## Pb2CGe (Fmm2)
r2SCAN results
density: 7.499 g/cm³
mean distance to the nearest neighbour: 2.151 Å
lattice constant a: 3.218 Å
lattice constant b: 13.97 Å
lattice constant c: 9.830 Å
mean distance from the Pb site to its first shell of neighbours: 2.374 Å

## MgZnCdS3 (magnesium zinc cadmium sulfide) (P1)
PBEsol results
density: 3.748 g/cm³
mean distance to the nearest neighbour: 2.376 Å
lattice constant a: 6.846 Å
lattice constant b: 6.859 Å
lattice constant c: 6.874 Å
mean distance from the S site to its 4 nearest neighbours: 2.430 Å

## Pt2LiB (platinum lithium boride) (P-3m1)
PBEsol results
density: 12.72 g/cm³
mean distance to the nearest neighbour: 2.297 Å
lattice constant a: 3.007 Å
lattice constant c: 6.798 Å
mean distance from the Li site to its 6 nearest neighbours: 2.758 Å

## NaCuZnSnSe4 (I-4)
r2SCAN results
density: 4.746 g/cm³
mean distance to the nearest neighbour: 2.507 Å
lattice constant a: 5.938 Å
lattice constant c: 11.64 Å
mean distance from the Zn site to its 4 nearest neighbours: 2.460 Å

## tungsten triselenide (WSe3) (Pm-3m), under biaxial strain of +2.4% in the (001) plane
r2SCAN results
density: 5.670 g/cm³
mean distance to the nearest neighbour: 2.473 Å
longest distance from W to its first shell of neighbours: 2.519 Å

## W-Ni-Al compound WNi4Al3 (I4/mmm)
r2SCAN results
density: 8.419 g/cm³
mean distance to the nearest neighbour: 2.508 Å
lattice constant a: 4.183 Å
lattice constant c: 11.26 Å
mean distance from the Ni site to its 8 nearest neighbours: 2.521 Å

## cobalt digermanide (CoGe2) (Pnnm)
r2SCAN results
density: 7.550 g/cm³
mean distance to the nearest neighbour: 2.363 Å
lattice constant a: 5.676 Å
lattice constant b: 5.758 Å
lattice constant c: 2.749 Å
mean distance from the Co site to its 6 nearest neighbours: 2.374 Å
experiment: CoGe2 (face-centered orthorhombic): density 7.5 g/cm³

## NiAlSb (nickel aluminum antimonide) (F-43m)
r2SCAN results
density: 6.666 g/cm³
mean distance to the nearest neighbour: 2.560 Å
lattice constant a: 5.913 Å
mean distance from the Sb site to its 4 nearest neighbours: 2.560 Å

## ZnCd2S3 (zinc cadmium sulfide) (P-3m1)
r2SCAN results
density: 5.660 g/cm³
mean distance to the nearest neighbour: 2.638 Å
lattice constant a: 3.757 Å
lattice constant c: 9.274 Å
mean distance from the Zn site to its 6 nearest neighbours: 2.576 Å

## Ca2ZnSSe2 (Cmc2_1)
r2SCAN results
density: 3.360 g/cm³
mean distance to the nearest neighbour: 2.504 Å
lattice constant a: 14.03 Å
lattice constant b: 7.889 Å
lattice constant c: 5.993 Å
mean distance from the Ca site to its 4 nearest neighbours: 2.864 Å

## Rb2YScSeS3 (Pm)
HSE06 results
density: 3.736 g/cm³
mean distance to the nearest neighbour: 2.832 Å
lattice constant a: 6.927 Å
lattice constant b: 4.003 Å
lattice constant c: 8.044 Å
β of the conventional cell: 107.0 °

## Al4TeSeS2 (R3m)
r²SCAN+D3(BJ) results
density: 3.174 g/cm³
mean distance to the nearest neighbour: 2.435 Å
lattice constant a: 3.739 Å
lattice constant c: 49.10 Å
mean distance from the Al site to its 4 nearest neighbours: 2.470 Å

## Sc6Ga2N (scandium gallium nitride) (Fm-3m), under biaxial strain of -0.5% in the (001) plane
r2SCAN results
density: 4.184 g/cm³
mean distance to the nearest neighbour: 2.364 Å
shortest distance from Ga to its first shell of neighbours: 3.087 Å
longest distance from Ga to its first shell of neighbours: 3.102 Å
strain normal to the (001) plane: 0.441 %

## Al5N2As3 (R3m)
r2SCAN results
density: 3.702 g/cm³
mean distance to the nearest neighbour: 2.124 Å
lattice constant a: 3.642 Å
mean distance from the Al site to its first shell of neighbours: 2.215 Å

## Ti4RhIn (P4/mmm)
r2SCAN results
density: 6.705 g/cm³
mean distance to the nearest neighbour: 2.772 Å
lattice constant a: 3.066 Å
lattice constant c: 10.78 Å
mean distance from the Ti site to its first shell of neighbours: 2.909 Å

## RbBaSb (rubidium barium antimonide) (P6_3/mmc)
PBEsol results
density: 4.817 g/cm³
mean distance to the nearest neighbour: 3.540 Å
lattice constant a: 5.803 Å
lattice constant c: 8.146 Å
mean distance from the Rb site to its 3 nearest neighbours: 3.350 Å

## Pb4ZnSe2Te3 (R3m)
HSE06 results
density: 7.644 g/cm³
mean distance to the nearest neighbour: 2.955 Å
lattice constant a: 4.391 Å
mean distance from the Zn site to its 6 nearest neighbours: 2.970 Å

## Sc2SbS (R3m)
r2SCAN results
density: 4.611 g/cm³
mean distance to the nearest neighbour: 2.769 Å
lattice constant a: 3.830 Å
lattice constant c: 20.73 Å
mean distance from the S site to its 6 nearest neighbours: 2.754 Å

## RbNaS (rubidium sodium sulfide) (F-43m)
PBEsol results
density: 2.487 g/cm³
mean distance to the nearest neighbour: 3.123 Å
lattice constant a: 7.213 Å
mean distance from the Na site to its 4 nearest neighbours: 3.123 Å

## In4BP3Sb2 (Cm)
r2SCAN results
density: 5.217 g/cm³
mean distance to the nearest neighbour: 2.397 Å
lattice constant a: 13.85 Å
lattice constant b: 4.147 Å
lattice constant c: 10.18 Å
β of the conventional cell: 118.6 °

## Ti-Pd-Sn compound TiPd2Sn (P4/mmm)
r2SCAN results
density: 9.261 g/cm³
mean distance to the nearest neighbour: 2.750 Å
lattice constant a: 3.366 Å
lattice constant c: 6.005 Å
mean distance from the Sn site to its 14 nearest neighbours: 3.049 Å

## InHf4N4 (indium hafnium nitride) (I4/m)
r2SCAN results
density: 11.47 g/cm³
mean distance to the nearest neighbour: 2.239 Å
lattice constant a: 7.609 Å
lattice constant c: 4.426 Å
mean distance from the In site to its 4 nearest neighbours: 2.909 Å

## Al5N2SbP2 (Cm)
r2SCAN results
density: 3.418 g/cm³
mean distance to the nearest neighbour: 2.083 Å
lattice constant a: 19.15 Å
lattice constant b: 3.571 Å
lattice constant c: 5.108 Å
β of the conventional cell: 105.4 °

## Ba2SrCu6Ga3 (C2/m)
r2SCAN results
density: 6.019 g/cm³
mean distance to the nearest neighbour: 2.634 Å
lattice constant a: 7.424 Å
lattice constant b: 12.85 Å
lattice constant c: 6.038 Å
β of the conventional cell: 114.2 °

## chalcopyrite BeSiAs2
r2SCAN results
density: 4.091 g/cm³
mean distance to the nearest neighbour: 2.285 Å
lattice constant a: 5.338 Å
lattice constant c: 10.65 Å
mean distance from the Be site to its 4 nearest neighbours: 2.259 Å

## PbSiO4 (Cmmm)
r2SCAN results
density: 7.704 g/cm³
mean distance to the nearest neighbour: 1.852 Å
lattice constant a: 6.439 Å
lattice constant b: 6.615 Å
lattice constant c: 3.029 Å
mean distance from the Pb site to its 6 nearest neighbours: 2.139 Å

## TlScTe2 (thallium scandium telluride) (R3m)
HSE06 results
density: 6.547 g/cm³
mean distance to the nearest neighbour: 3.076 Å
lattice constant a: 4.232 Å
lattice constant c: 24.75 Å
mean distance from the Sc site to its 6 nearest neighbours: 2.946 Å

## Hf-Zr-Rh compound Hf2Zr3Rh (R-3m)
r2SCAN results
density: 9.513 g/cm³
mean distance to the nearest neighbour: 2.794 Å
lattice constant a: 5.980 Å
lattice constant c: 12.40 Å
mean distance from the Zr site to its 12 nearest neighbours: 3.086 Å

## B3 magnesium telluride
r2SCAN results
density: 3.733 g/cm³
mean distance to the nearest neighbour: 2.800 Å
lattice constant a: 6.465 Å
mean distance from the Te site to its 4 nearest neighbours: 2.800 Å
experiment: a = 6.42 Å (zincblende); MgTe (wurtzite, P63mc): density 3.85 g/cm³

## Sc2LaBiO6 (scandium lanthanum bismuth oxide) (Cc)
PBEsol results
density: 6.614 g/cm³
mean distance to the nearest neighbour: 2.108 Å
lattice constant a: 9.873 Å
lattice constant b: 5.772 Å
lattice constant c: 9.983 Å
β of the conventional cell: 109.5 °

## Mg-Zr-Zn compound MgZrZn6 (P4/mmm)
r2SCAN results
density: 6.560 g/cm³
mean distance to the nearest neighbour: 2.795 Å
lattice constant a: 4.093 Å
lattice constant c: 7.673 Å
mean distance from the Zr site to its 12 nearest neighbours: 2.849 Å

## Ta-Pt-In compound TaPtIn (F-43m)
r2SCAN results
density: 13.49 g/cm³
mean distance to the nearest neighbour: 2.697 Å
lattice constant a: 6.229 Å
mean distance from the In site to its 4 nearest neighbours: 2.697 Å